Relaxed structures from a DFT study of a Si dangling bond (backed by two Si and one Ge, a model of the Pb1 centre) near the interface of SiO2 on Si0.5Ge0.5(001) strained to Si

They can include metastable forms and reference structures, such as a clean host or a free molecule. Learned potentials proposed many of the starting structures, and made any amorphous part.

A reaction's end (Ge44H6O69Si89, charge -1, net moment 1 μB), relaxed in r2SCAN:
208
Lattice="10.8886 0 0 0 10.8886 0 0.5626 0.159 30.5215" pbc="T T T"
O 2.859 8.154 0.131
O 8.373 2.661 0.247
Si 4.393 4.139 0.636
Si 1.687 7.079 0.587
Si 3.932 9.315 0.626
Si 1.315 1.238 0.71
Si 9.135 9.098 0.747
Si 7.279 1.535 0.764
Si 9.439 3.779 0.837
Si 7.496 7.347 0.759
Si 2.793 5.388 1.868
Ge 5.615 8.224 1.944
Ge 5.715 2.791 2.05
Si 8.305 5.491 1.993
Ge 0.135 8.225 1.964
Si 2.808 10.874 2.002
Si 8.274 10.815 2.118
Ge 0.098 2.631 2.175
Ge 4.197 6.76 3.308
Ge 4.212 1.383 3.363
Si 1.526 4.08 3.398
Ge 9.705 6.786 3.429
Si 1.485 9.55 3.43
Si 7.014 4.156 3.472
Si 6.873 9.55 3.486
Ge 9.614 1.262 3.561
Si 2.869 8.172 4.745
Si 2.881 2.762 4.793
Ge 5.549 5.43 4.833
Si 8.299 8.187 4.797
Si 8.313 2.761 4.857
Ge 0.164 5.394 4.854
Ge 0.141 10.806 4.931
Ge 5.527 10.895 4.875
Ge 1.543 1.381 6.231
Si 4.188 4.081 6.242
Ge 1.561 6.816 6.218
Ge 6.966 6.82 6.226
Si 4.149 9.507 6.222
Ge 6.956 1.394 6.254
Si 9.655 4.064 6.26
Si 9.606 9.481 6.274
Si 2.862 5.422 7.645
Si 8.288 5.4 7.622
Ge 0.14 8.166 7.65
Ge 5.573 8.213 7.638
Si 2.835 10.851 7.633
Si 8.287 10.864 7.646
Ge 0.154 2.746 7.67
Ge 5.575 2.771 7.667
Ge 4.171 1.355 9.027
Ge 9.636 6.758 9.033
Ge 9.629 1.35 9.067
Si 1.544 4.083 9.061
Si 6.977 4.092 9.072
Ge 4.201 6.806 9.062
Si 1.505 9.527 9.054
Si 6.943 9.553 9.058
Si 8.29 8.166 10.396
Si 8.291 2.737 10.482
Si 2.887 2.755 10.459
Ge 5.578 5.404 10.48
Ge 11.021 5.381 10.459
Si 2.855 8.208 10.456
Ge 5.56 10.905 10.459
Ge 11.023 10.851 10.481
Ge 1.532 6.783 11.844
Si 9.592 9.484 11.811
Ge 1.562 1.364 11.867
Ge 6.87 1.442 11.915
Si 4.242 4.032 11.902
Si 9.65 4.057 11.886
Ge 6.99 6.807 11.862
Si 4.167 9.584 11.857
Si 8.19 10.797 13.149
Si 2.887 5.386 13.234
Ge 5.572 8.242 13.198
Ge 10.985 8.159 13.209
Ge 11.055 2.72 13.283
Si 8.363 5.447 13.267
Si 2.897 10.923 13.341
Ge 5.716 2.971 13.478
Ge 9.592 1.204 14.491
Ge 4.203 6.861 14.592
Si 1.478 9.478 14.566
Si 1.599 4.052 14.674
Ge 9.679 6.799 14.736
Si 6.914 9.529 14.669
Ge 4.242 1.457 14.783
Si 7.329 4.423 15.09
Si 10.924 10.716 15.872
Si 8.42 2.58 16.015
Si 2.782 8.166 15.972
H 8.271 5.211 16.068
Ge 11.125 5.38 16.092
Ge 5.714 5.793 16.132
Si 8.266 8.211 16.067
Si 3.045 2.968 16.23
Ge 5.615 10.891 16.157
O 1.033 0.913 16.584
Si 10.08 3.613 17.254
Si 3.985 9.601 17.345
Si 7.323 1.109 17.437
Si 4.216 4.601 17.371
Si 1.829 6.558 17.402
Si 9.428 9.719 17.37
Si 0.804 2.025 17.746
O 2.322 2.621 17.725
Ge 6.925 7.19 17.774
O 3.034 5.595 17.963
H 3.066 10.551 18.036
O 8.394 10.862 17.967
O 5.055 3.981 18.631
O 6.792 1.954 18.738
O 1.129 7.2 18.73
O 10 8.929 18.698
Si 5.359 8.578 18.889
O 0.357 1.178 19.06
Si 6.361 3.382 19.36
O 7.628 4.411 19.366
O 9.619 6.369 19.446
Si 10.643 7.638 19.439
Si 8.032 5.985 19.6
O 5.941 9.875 19.745
O 4.769 7.554 20.05
Si 10.948 1.219 20.636
O 5.898 3.125 20.881
O 11.03 8.103 20.946
O 9.356 1.176 21.005
O 0.704 2.584 21.189
O 7.75 6.277 21.199
Si 5.648 10.429 21.236
O 4.66 0.814 21.298
O 0.709 10.752 21.264
O 3.297 3.011 21.491
Si 4.75 2.373 21.725
Si 4.588 7.688 21.652
O 1.604 4.968 21.921
Si 10.928 9.413 21.885
O 7.046 10.916 21.867
O 3.066 7.275 22.021
Si 8.608 0.253 22.116
Si 1.818 3.348 22.061
O 4.944 9.22 22.073
O 9.349 9.701 22.141
O 5.559 6.698 22.482
Si 7.051 6.109 22.651
Si 2.356 6.073 22.832
O 7.016 4.56 23.148
O 5.226 2.551 23.269
O 0.776 9.14 23.29
O 8.768 0.959 23.558
O 1.59 2.81 23.568
O 3.505 5.242 23.62
O 7.777 6.963 23.832
O 1.374 6.682 23.959
Si 6.23 3.51 24.104
H 2.039 3.235 24.306
Si 0.693 8.052 24.473
O 10.06 7.722 24.826
Si 8.111 1.207 25.001
O 7.229 2.563 24.952
O 5.37 4.369 25.179
Si 3.946 5.118 25.157
Si 8.6 7.206 25.202
O 7.2 10.804 25.422
O 2.774 4.202 25.818
O 4.054 6.573 25.838
O 1.411 8.631 25.782
O 9.337 1.43 26.033
O 8.707 5.801 26.022
O 7.952 8.355 26.155
O 5.439 8.836 26.207
Si 6.889 9.553 26.413
H 2.856 10.615 26.404
O 0.784 2.678 26.663
Si 4.56 7.664 26.923
Si 2.17 9.441 26.954
Si 10.179 2.229 27.148
Si 2.06 3.558 27.117
O 9.383 3.607 27.489
Si 8.987 5.185 27.495
O 3.272 8.401 27.576
O 3.151 2.614 27.842
O 5.314 4.162 27.923
O 6.931 10.167 27.92
O 5.443 6.844 28.017
O 1.648 4.77 28.092
O 1.1 9.943 28.064
O 5.412 1.456 28.247
O 10.211 6.034 28.17
O 10.373 1.185 28.379
O 7.63 5.35 28.354
Si 4.6 2.826 28.524
Si 6.043 5.454 28.605
Si 6.177 0.229 28.996
Si 0.597 5.534 29.051
Si 11.031 10.759 29.083
O 9.913 9.747 29.687
O 1.413 6.727 29.775
H 7.755 7.284 29.848
O 5.105 10.214 29.811
O 7.263 0.909 29.971
O 4.448 3.127 30.108
O 10.907 4.472 30.111
H 2.442 2.294 30.225
O 5.757 5.39 30.204
O 0.965 0.323 30.391

A reaction's end (Ge44H6O69Si89, charge -1, net moment 1 μB), relaxed in r2SCAN:
208
Lattice="10.8886 0 0 0 10.8886 0 0.5626 0.159 30.5215" pbc="T T T"
O 2.858 8.147 0.135
O 8.371 2.655 0.249
Si 4.387 4.136 0.631
Si 1.687 7.072 0.592
Si 3.929 9.309 0.628
Si 1.308 1.225 0.707
Si 9.129 9.09 0.743
Si 7.274 1.529 0.763
Si 9.438 3.77 0.841
Si 7.491 7.337 0.756
Si 2.794 5.383 1.872
Ge 5.613 8.217 1.943
Ge 5.708 2.784 2.045
Si 8.301 5.483 1.992
Ge 0.129 8.218 1.962
Si 2.802 10.864 2.003
Si 8.271 10.807 2.115
Ge 0.099 2.621 2.174
Ge 4.199 6.753 3.31
Ge 4.208 1.374 3.361
Si 1.526 4.069 3.397
Ge 9.702 6.777 3.425
Si 1.48 9.54 3.431
Si 7.01 4.146 3.47
Si 6.872 9.54 3.485
Ge 9.614 1.251 3.558
Si 2.867 8.163 4.745
Si 2.88 2.751 4.792
Ge 0.161 5.383 4.849
Ge 5.549 5.42 4.835
Si 8.299 8.177 4.794
Si 8.312 2.751 4.853
Ge 0.138 10.797 4.932
Ge 5.523 10.885 4.872
Ge 1.542 1.371 6.231
Ge 6.954 1.383 6.249
Si 4.187 4.069 6.24
Ge 1.559 6.801 6.212
Ge 6.969 6.811 6.225
Si 4.147 9.498 6.222
Si 9.653 4.055 6.257
Si 9.605 9.467 6.272
Si 2.858 5.409 7.641
Si 8.291 5.391 7.624
Ge 0.143 8.153 7.644
Ge 5.571 8.201 7.635
Si 2.833 10.84 7.636
Si 8.282 10.85 7.64
Ge 0.151 2.737 7.667
Ge 5.576 2.759 7.664
Ge 4.171 1.346 9.028
Ge 9.644 6.748 9.034
Ge 9.625 1.335 9.055
Si 1.541 4.072 9.062
Si 6.972 4.084 9.069
Ge 4.193 6.796 9.054
Si 1.503 9.511 9.053
Si 6.941 9.539 9.056
Si 8.293 8.155 10.391
Si 2.877 2.734 10.463
Si 8.299 2.733 10.47
Ge 5.568 5.399 10.476
Ge 11.033 5.376 10.466
Si 2.854 8.193 10.458
Ge 11.019 10.841 10.467
Ge 5.546 10.88 10.459
Ge 6.98 6.801 11.848
Si 9.59 9.483 11.799
Ge 1.547 1.347 11.869
Ge 6.903 1.396 11.888
Si 9.669 4.028 11.874
Si 4.181 4.074 11.901
Ge 1.555 6.763 11.863
Si 4.167 9.558 11.873
Si 8.324 5.386 13.225
Ge 10.973 8.137 13.18
Ge 5.587 8.23 13.218
Si 8.207 10.78 13.172
Ge 11.083 2.731 13.297
Si 2.837 5.359 13.333
Si 2.863 10.883 13.339
Ge 5.543 2.792 13.384
Ge 9.607 1.216 14.485
Ge 4.261 6.822 14.629
Ge 9.624 6.773 14.642
Si 1.464 9.437 14.581
Si 7.033 4.135 14.729
Si 6.928 9.517 14.697
Si 1.453 4.121 14.791
Ge 4.147 1.413 14.851
Si 8.414 2.66 15.947
Si 10.943 10.725 15.885
Si 2.829 8.163 15.986
Ge 5.847 5.706 16.116
Si 8.329 8.205 16.08
Si 2.983 3.036 16.236
Ge 5.635 10.9 16.166
Ge 10.866 5.69 16.421
O 1.052 0.935 16.581
Si 10.04 3.66 17.245
H 9.992 6.812 17.282
Si 7.354 1.159 17.406
Si 4.273 4.598 17.366
Si 4.027 9.592 17.361
Si 9.471 9.721 17.395
Si 1.889 6.611 17.477
Si 0.765 2.068 17.716
O 2.271 2.693 17.737
Ge 7.024 7.153 17.782
O 3.133 5.647 17.947
O 8.432 10.907 17.91
H 3.113 10.531 18.074
O 5.102 3.986 18.636
O 6.847 1.982 18.729
O 1.233 7.257 18.834
O 10.021 8.974 18.761
Si 5.405 8.534 18.883
O 11.196 1.222 19.028
Si 6.408 3.396 19.377
O 7.674 4.424 19.422
Si 10.696 7.672 19.48
O 9.686 6.396 19.647
Si 8.103 5.991 19.666
O 5.985 9.846 19.725
O 4.823 7.527 20.06
Si 10.937 1.276 20.613
O 5.921 3.123 20.887
O 9.351 1.233 21.008
O 11.093 8.174 20.981
O 0.708 2.646 21.132
O 4.673 0.819 21.246
O 7.712 6.295 21.235
Si 5.668 10.434 21.202
O 0.718 10.83 21.264
O 3.307 3.025 21.47
Si 4.755 2.372 21.705
Si 4.604 7.701 21.656
O 7.054 10.939 21.842
O 1.619 5.005 21.883
Si 10.955 9.486 21.899
Si 1.824 3.384 22.021
O 3.073 7.309 22.002
O 4.958 9.238 22.049
Si 8.61 0.295 22.111
O 9.369 9.755 22.142
O 5.543 6.724 22.534
Si 7.031 6.12 22.688
Si 2.346 6.113 22.806
O 6.99 4.567 23.174
O 5.214 2.538 23.257
O 0.784 9.229 23.321
O 1.573 2.843 23.524
O 8.743 0.997 23.557
O 3.477 5.277 23.616
O 1.346 6.731 23.91
O 7.771 6.967 23.86
Si 6.197 3.504 24.11
H 2.015 3.257 24.272
Si 0.688 8.097 24.462
O 10.054 7.773 24.82
Si 8.087 1.215 25.005
O 7.19 2.562 24.973
O 5.322 4.357 25.177
Si 3.911 5.128 25.151
Si 8.61 7.223 25.215
O 7.194 10.798 25.417
O 2.731 4.214 25.8
O 1.419 8.625 25.787
O 4.03 6.572 25.853
O 9.311 1.438 26.04
O 8.742 5.815 26.027
O 7.953 8.358 26.18
O 5.437 8.828 26.202
Si 6.883 9.552 26.415
H 2.849 10.622 26.405
O 0.77 2.667 26.66
Si 4.552 7.666 26.927
Si 2.168 9.446 26.956
Si 2.043 3.558 27.105
Si 10.164 2.229 27.152
O 9.383 3.614 27.499
Si 8.99 5.193 27.501
O 3.274 8.415 27.586
O 3.146 2.622 27.821
O 5.311 4.164 27.921
O 6.915 10.172 27.919
O 5.434 6.847 28.023
O 1.634 4.763 28.09
O 1.094 9.947 28.064
O 10.204 6.039 28.197
O 5.398 1.459 28.253
O 7.623 5.358 28.343
O 10.36 1.183 28.382
Si 4.588 2.832 28.517
Si 6.039 5.457 28.603
Si 6.166 0.231 28.997
Si 0.596 5.527 29.06
Si 11.019 10.756 29.081
O 9.903 9.738 29.683
O 1.421 6.716 29.779
H 7.75 7.275 29.846
O 5.099 10.214 29.817
O 7.257 0.909 29.969
O 4.425 3.137 30.1
O 10.914 4.463 30.121
H 2.438 2.269 30.213
O 5.758 5.385 30.204
O 0.946 0.314 30.398

A reaction's end (Ge44H6O69Si89, charge -1, net moment 1 μB), relaxed in r2SCAN:
208
Lattice="10.8886 0 0 0 10.8886 0 0.5626 0.159 30.5215" pbc="T T T"
O 2.861 8.163 0.128
O 8.376 2.671 0.247
Si 4.394 4.147 0.629
Si 1.688 7.088 0.585
Si 3.934 9.323 0.623
Si 1.316 1.248 0.705
Si 9.138 9.106 0.743
Si 7.281 1.544 0.762
Si 9.441 3.788 0.842
Si 7.498 7.358 0.757
Si 2.796 5.397 1.864
Ge 5.618 8.237 1.942
Ge 5.718 2.804 2.046
Si 8.307 5.504 1.993
Ge 0.136 8.237 1.961
Si 2.811 10.885 1.997
Si 8.279 10.825 2.115
Ge 0.103 2.639 2.173
Ge 4.2 6.771 3.303
Ge 4.214 1.395 3.36
Si 1.53 4.09 3.393
Ge 9.708 6.8 3.428
Si 1.486 9.563 3.426
Si 7.014 4.172 3.467
Si 6.876 9.561 3.484
Ge 9.615 1.275 3.558
Si 2.874 8.187 4.737
Si 2.884 2.775 4.789
Si 8.316 2.782 4.845
Ge 0.171 5.406 4.85
Ge 5.551 5.444 4.831
Si 8.304 8.203 4.795
Ge 0.143 10.82 4.928
Ge 5.531 10.908 4.872
Ge 1.545 1.394 6.228
Ge 6.962 1.417 6.241
Si 4.189 4.095 6.238
Ge 1.569 6.831 6.213
Ge 6.971 6.835 6.224
Si 4.152 9.52 6.217
Si 9.66 4.078 6.252
Si 9.61 9.496 6.274
Si 2.867 5.436 7.643
Si 8.301 5.419 7.618
Ge 0.15 8.183 7.645
Ge 5.573 8.227 7.636
Si 2.837 10.861 7.63
Si 8.288 10.889 7.634
Ge 0.148 2.756 7.664
Ge 5.581 2.787 7.657
Ge 4.174 1.372 9.013
Si 1.529 4.103 9.048
Ge 9.642 6.786 9.032
Si 6.944 9.584 9.039
Ge 9.636 1.355 9.073
Si 6.986 4.107 9.058
Ge 4.204 6.818 9.066
Si 1.512 9.538 9.057
Si 2.868 2.761 10.428
Si 8.302 8.221 10.372
Si 8.303 2.763 10.472
Ge 5.613 5.432 10.477
Ge 11.027 5.405 10.462
Si 2.855 8.217 10.463
Ge 5.545 10.909 10.45
Ge 11.028 10.851 10.493
Si 4.2 4.085 11.843
Ge 7.011 6.872 11.844
Si 9.596 9.493 11.838
Ge 1.564 1.377 11.865
Ge 6.916 1.411 11.883
Si 9.662 4.071 11.882
Ge 1.535 6.797 11.866
Si 4.169 9.587 11.867
Si 8.362 5.488 13.234
Ge 10.957 8.131 13.247
Ge 5.586 8.264 13.218
Si 8.215 10.814 13.194
Ge 11.066 2.739 13.278
Ge 5.51 2.793 13.341
Si 2.904 5.411 13.261
Si 2.865 10.896 13.341
Ge 9.609 1.248 14.512
Si 6.821 4.386 14.53
Ge 4.217 6.896 14.627
Si 1.448 9.471 14.601
Si 1.599 4.069 14.669
Si 6.939 9.531 14.699
Ge 4.191 1.384 14.849
Ge 9.685 6.731 14.797
H 7.691 3.451 15.582
Si 10.926 10.756 15.897
Si 2.772 8.186 16
Ge 5.766 5.778 16.112
Si 8.309 8.208 16.087
Si 3.015 2.967 16.226
Ge 11.112 5.271 16.157
Ge 5.675 10.904 16.205
Si 8.787 2.489 16.318
O 1.04 0.968 16.572
Si 4.245 4.572 17.331
Si 1.83 6.532 17.397
Si 4.007 9.608 17.356
Si 9.47 9.707 17.413
Si 7.405 1.087 17.534
O 2.317 2.647 17.72
Si 10.075 3.77 17.721
Si 0.768 2.078 17.754
Ge 6.979 7.163 17.786
O 3.098 5.611 17.901
H 3.115 10.566 18.071
O 8.357 10.737 18.071
O 5.07 3.938 18.587
O 10.098 8.906 18.7
O 6.823 1.942 18.807
O 1.162 7.118 18.77
Si 5.359 8.537 18.886
O 0.395 1.133 19.047
Si 6.337 3.367 19.402
O 7.554 4.437 19.493
O 9.622 6.402 19.535
Si 10.698 7.618 19.48
Si 8.048 5.983 19.665
O 5.939 9.829 19.749
O 4.765 7.511 20.039
Si 10.94 1.198 20.613
O 5.804 3.111 20.895
O 9.344 1.121 20.967
O 11.1 8.109 20.975
O 0.646 2.576 21.191
O 7.749 6.332 21.248
Si 5.65 10.381 21.244
O 4.66 0.763 21.321
O 0.723 10.761 21.287
O 3.233 2.922 21.558
Si 4.569 7.646 21.642
Si 4.704 2.321 21.759
O 1.588 4.947 21.903
Si 10.963 9.416 21.912
O 7.053 10.854 21.871
O 3.042 7.249 22
Si 8.615 0.218 22.106
Si 1.753 3.324 22.078
O 4.941 9.17 22.071
O 9.377 9.678 22.162
O 5.516 6.642 22.478
Si 7.02 6.096 22.674
Si 2.334 6.05 22.818
O 7.008 4.534 23.134
O 5.215 2.512 23.291
O 0.804 9.148 23.325
O 8.764 0.959 23.533
O 1.474 2.839 23.595
O 3.48 5.221 23.611
O 1.351 6.661 23.942
O 7.691 6.95 23.883
Si 6.223 3.49 24.101
H 1.952 3.247 24.323
Si 0.67 8.024 24.471
O 10.021 7.704 24.755
Si 8.122 1.203 24.984
O 7.232 2.555 24.95
Si 3.941 5.114 25.143
O 5.364 4.363 25.165
Si 8.579 7.198 25.208
O 7.223 10.796 25.417
O 2.772 4.211 25.824
O 4.062 6.577 25.811
O 1.346 8.55 25.826
O 9.354 1.436 26.008
O 8.713 5.795 26.027
O 7.971 8.355 26.18
O 5.455 8.836 26.195
H 2.801 10.566 26.315
Si 6.904 9.553 26.414
O 0.788 2.685 26.665
Si 4.568 7.664 26.9
Si 2.146 9.409 26.935
Si 10.182 2.229 27.138
Si 2.064 3.563 27.122
O 9.382 3.601 27.49
Si 8.99 5.18 27.498
O 3.28 8.401 27.553
O 3.154 2.615 27.842
O 5.316 4.163 27.916
O 6.933 10.173 27.919
O 5.448 6.842 27.997
O 1.656 4.77 28.104
O 1.117 9.946 28.066
O 5.417 1.461 28.243
O 10.215 6.029 28.172
O 10.372 1.179 28.364
O 7.633 5.347 28.358
Si 4.603 2.829 28.52
Si 6.045 5.457 28.596
Si 6.181 0.235 28.993
Si 0.602 5.538 29.055
Si 11.037 10.762 29.075
O 9.921 9.749 29.683
O 1.414 6.738 29.773
H 7.756 7.29 29.847
O 5.109 10.222 29.811
O 7.266 0.918 29.97
O 4.453 3.131 30.104
O 10.913 4.483 30.121
H 2.444 2.308 30.224
O 5.751 5.401 30.195
O 0.965 0.337 30.384

A reaction's end (Ge44H6O69Si89, charge -1, net moment 1 μB), relaxed in r2SCAN:
208
Lattice="10.8886 0 0 0 10.8886 0 0.5626 0.159 30.5215" pbc="T T T"
O 2.874 8.166 0.127
O 8.39 2.673 0.249
Si 4.409 4.15 0.641
Si 1.704 7.093 0.598
Si 3.942 9.325 0.636
Si 1.331 1.25 0.716
Si 7.295 1.55 0.772
Si 7.51 7.358 0.77
Si 9.145 9.108 0.754
Si 9.454 3.785 0.855
Si 2.809 5.399 1.871
Ge 5.628 8.238 1.949
Si 8.321 5.5 2
Ge 0.148 8.24 1.969
Si 2.819 10.882 2.007
Ge 5.732 2.806 2.058
Si 8.287 10.824 2.121
Ge 0.113 2.634 2.185
Ge 4.213 6.771 3.311
Ge 4.225 1.394 3.366
Si 1.545 4.086 3.397
Ge 9.721 6.798 3.434
Si 1.501 9.559 3.436
Si 7.036 4.168 3.479
Si 6.89 9.559 3.489
Ge 9.623 1.268 3.568
Si 2.886 8.182 4.742
Si 2.897 2.774 4.79
Ge 5.568 5.439 4.835
Si 8.315 8.203 4.792
Si 8.332 2.778 4.856
Ge 0.182 5.396 4.853
Ge 0.155 10.812 4.934
Ge 5.541 10.899 4.875
Ge 1.561 1.39 6.229
Ge 6.978 1.404 6.246
Si 4.203 4.09 6.238
Ge 1.584 6.82 6.215
Ge 6.991 6.833 6.227
Si 4.16 9.511 6.223
Si 9.675 4.069 6.266
Si 9.617 9.489 6.274
Si 2.881 5.425 7.64
Si 8.31 5.408 7.615
Ge 0.159 8.177 7.635
Ge 5.586 8.221 7.634
Si 2.844 10.851 7.625
Si 8.299 10.873 7.636
Ge 0.172 2.753 7.673
Ge 5.594 2.78 7.651
Ge 4.187 1.361 9.005
Ge 9.656 6.772 9.023
Si 1.52 9.53 9.048
Si 6.962 9.564 9.044
Ge 9.64 1.355 9.067
Si 1.568 4.092 9.06
Si 6.998 4.099 9.053
Ge 4.209 6.814 9.063
Si 2.912 2.753 10.44
Ge 11.048 5.394 10.449
Si 8.315 8.192 10.37
Ge 5.553 10.89 10.438
Si 8.312 2.766 10.465
Ge 5.615 5.415 10.466
Si 2.862 8.219 10.45
Ge 11.029 10.839 10.477
Ge 1.585 1.358 11.836
Ge 7.019 6.845 11.836
Si 9.596 9.479 11.821
Ge 6.913 1.408 11.863
Si 4.246 4.067 11.875
Si 9.674 4.077 11.87
Ge 1.555 6.791 11.852
Si 4.171 9.58 11.857
Ge 11.086 2.73 13.233
Si 2.915 5.397 13.24
Si 8.367 5.469 13.239
Ge 10.972 8.139 13.221
Ge 5.585 8.243 13.194
Si 8.198 10.796 13.156
Si 2.877 10.895 13.324
Ge 5.59 2.797 13.397
Ge 9.606 1.23 14.451
Si 1.584 4.079 14.636
Ge 4.276 6.828 14.613
Si 1.469 9.47 14.574
Si 7.08 4.197 14.697
Si 6.924 9.519 14.678
Ge 4.155 1.418 14.85
Ge 9.675 6.773 14.767
Si 8.71 2.922 15.824
Si 2.773 8.114 15.939
Si 10.931 10.76 15.86
Ge 11.081 5.297 16.111
Ge 5.833 5.689 16.116
Si 8.283 8.219 16.083
Si 2.966 3.005 16.231
Ge 5.522 10.787 16.173
H 7.543 1.969 16.48
O 0.981 1.012 16.555
Si 4.228 4.585 17.342
Si 1.799 6.531 17.372
Si 3.91 9.512 17.384
Si 9.458 9.741 17.36
Si 7.124 0.945 17.595
Si 9.915 3.787 17.575
Si 0.668 2.128 17.712
O 2.198 2.737 17.707
Ge 6.962 7.157 17.78
O 3.084 5.642 17.899
O 8.41 10.914 17.932
H 3.003 10.482 18.063
O 5.015 3.942 18.625
O 1.113 7.188 18.704
O 10.011 8.96 18.699
O 6.799 1.977 18.791
Si 5.342 8.519 18.891
O 11.201 1.21 19.023
Si 6.303 3.4 19.419
Si 10.658 7.668 19.449
O 7.524 4.458 19.504
O 9.606 6.43 19.529
Si 8.032 6.006 19.67
O 5.912 9.853 19.718
O 4.799 7.498 20.067
Si 10.912 1.251 20.6
O 5.802 3.106 20.911
O 11.093 8.158 20.933
O 9.322 1.175 20.979
O 0.641 2.622 21.168
Si 5.639 10.398 21.23
O 0.705 10.806 21.248
O 4.642 0.774 21.314
O 7.743 6.34 21.257
O 3.226 2.938 21.569
Si 4.584 7.652 21.667
Si 4.691 2.328 21.774
O 7.047 10.881 21.831
O 1.591 4.978 21.895
Si 10.956 9.457 21.882
O 3.053 7.27 22.009
Si 8.602 0.25 22.107
Si 1.744 3.356 22.076
O 4.954 9.185 22.065
O 9.37 9.713 22.137
O 5.527 6.661 22.517
Si 7.031 6.102 22.693
Si 2.329 6.076 22.825
O 7.005 4.537 23.142
O 5.21 2.513 23.301
O 0.804 9.183 23.288
O 8.736 0.969 23.541
O 1.444 2.867 23.586
O 3.465 5.239 23.622
O 1.337 6.7 23.93
O 7.725 6.952 23.888
Si 6.216 3.496 24.113
H 1.918 3.262 24.326
Si 0.676 8.077 24.456
O 10.028 7.773 24.763
Si 8.112 1.211 25.004
O 7.219 2.562 24.966
O 5.354 4.376 25.165
Si 3.929 5.125 25.156
Si 8.602 7.219 25.22
O 7.218 10.8 25.429
O 2.764 4.211 25.825
O 4.053 6.586 25.822
O 1.382 8.617 25.786
O 9.353 1.449 26.011
O 8.764 5.816 26.026
O 7.966 8.359 26.19
O 5.452 8.841 26.208
Si 6.9 9.557 26.432
H 2.839 10.604 26.358
O 0.791 2.684 26.674
Si 4.561 7.671 26.915
Si 2.159 9.442 26.94
Si 10.183 2.236 27.148
Si 2.065 3.566 27.133
O 9.388 3.614 27.491
Si 9.005 5.195 27.505
O 3.27 8.409 27.558
O 3.162 2.622 27.847
O 5.323 4.168 27.918
O 6.937 10.178 27.932
O 5.437 6.847 28.01
O 1.658 4.778 28.106
O 1.105 9.959 28.053
O 5.422 1.465 28.247
O 10.223 6.039 28.194
O 7.634 5.369 28.335
O 10.363 1.184 28.37
Si 4.612 2.834 28.528
Si 6.049 5.463 28.602
Si 6.186 0.243 29.009
Si 0.613 5.542 29.073
Si 11.039 10.77 29.082
O 9.931 9.753 29.692
O 1.43 6.739 29.785
O 5.115 10.229 29.822
H 7.767 7.286 29.861
O 7.273 0.931 29.976
O 4.467 3.137 30.111
O 10.929 4.479 30.131
H 2.464 2.315 30.243
O 5.77 5.399 30.201
O 0.981 0.35 30.377
